Calculated properties

r²SCAN predicts that CoRh7Al8 (Fd-3m) (far pair) has an electronic DOS in a window of about ±0.4 eV centered on the Fermi energy of 0.321 states/eV per atom and a pair interaction energy E_int (negative values indicate attraction) of 0.016 eV.
HSE06 predicts that silver-site tin (SnAg) in Ag3NO3Se (R3c) (1 in 12) has a calculated largest energy gap near the Fermi level of 2.006 eV and a calculated E_gap (HOMO-LUMO) of 0.000 eV.